SiO2 on the polar planes of SiC (4H polytype), Si atom (bonded to 3 O at 1.64 to 1.66 Å and 1 Si at 2.49 Å; 1.3 Å from the defect's centre; 4.6 Å into the amorphous SiO2 from the interface at the C face (000-1) of 4H-SiC) at an O vacancy (charge 0; 4.3 Å into the amorphous SiO2 from the interface at the C face (000-1) of 4H-SiC) in a stack | PBEsol ΔSCF on HSE06 geometries (remark: atoms' shifts narrowly missed their lab check; one small model of the interface; the frozen core made Si's shifts 12% too large in test molecules; includes this model's interface dipole) | Si 2p BE shift (reference: mean peak position inside defect-free 4H-SiC) 1.71 eV | Si 2p core-level shift in the initial-state approximation, relative to the average for atoms inside the 4H-SiC in the absence of the defect 0.72 eV | core-hole relaxation contribution to the Si 2p chemical shift vs. the defect-free 4H-SiC interior average 0.99 eV
SiO2 on Si(001), Si atom (bonded to 1 O at 1.69 Å and 3 Si at 2.35 to 2.36 Å; 1.7 Å from the defect's centre; 0.7 Å into the Si from the interface) at a regular Si-Si bond with added F (charge -1; 0.3 Å into the amorphous SiO2 from the interface) in a stack | PBEsol ΔSCF on HSE06 geometries (remark: atoms' shifts narrowly missed their lab check; one small model of the interface; the passivant doesn't stay bonded at the defect; the frozen core made Si's shifts 12% too large in test molecules) | XPS binding-energy shift of Si 2p from the same atom's defect-free value -0.36 eV | initial-state contribution to the Si 2p core-level shift relative to the same atom without the defect -0.36 eV | final-state relaxation contribution to the Si 2p BE shift vs. the same atom with no defect 0.00 eV